First-principles data

compound; space group; system; functional; remark; result
tetragonal Ni3PtSi4; P4mm, #99; -; GGA-PBE; -; "lattice constant a 3.239 Å; lattice constant c 9.591 Å"
trigonal MoWSSe3; P3m1, #156; neutral Mo self-interstitial (Mo_i), relative to the pure elements, supercell of 24 atoms; MACE-MPA-0 (machine-learned potential); doubtful: it includes the strain energy of another functional's geometry; formation energy 4.13 eV
orthorhombic Ga2SeS (100) surface; Pmn21, #31; t_film = 3.7 Å; DFT-LDA; -; ionization potential 5.87 eV
hexagonal Al5BN6; P-62m, #189; -; rVV10; -; highest zone-centre vibration of the computed cell 1008 cm⁻¹
hexagonal graphite (C); -; substitutional Li (LiC) (site 1 of 2), substitution level 1/48; r2SCAN meta-GGA; doubtful: the moment doesn't fit the electron count, so bands are partly filled on this k-mesh; "net spin moment of the cell 1.249 μB; largest spin moment on one atom 0.194 μB"
hexagonal FeHf6Sb2; P-62m, #189; -; GGA-PBE; -; formation energy -0.44 eV per atom
hexagonal Na3Sb; P63/mmc, #194; neutral interstitial Cu (Cu_i), supercell of 24 atoms; HSE06+D3(BJ); doubtful; "net spin moment of the cell 0.500 μB; largest spin moment on one atom 0.011 μB"
wurtzite AgBr; P63mc, #186; Te substituting for Br (TeBr), substitution level 1/24; r2SCAN meta-GGA; -; "lattice constant a 4.427 Å; lattice constant c 7.173 Å; mean distance from the doped site to its 4 nearest neighbours 2.674 Å; change in volume per atom -0.066 %"